r2SCAN on r2SCAN+rVV10 geometries run on densified amorphous SiO2, one N2 molecule, at one cell's bottleneck, in a ring of 8 Si and 8 O atoms, centred 1.66 Å from the nearest atom of the undisturbed glass, closest contact N to O 2.49 Å (remark: not checked against measurements; the glass is a bond-switching model) finished: permeation activation energy EP (maximum along the most favorable pathway through the glass, measured from the free gas) = 2.03 eV, activation energy for diffusion, from the most stable site to the top of the easiest path through the glass = 1.92 eV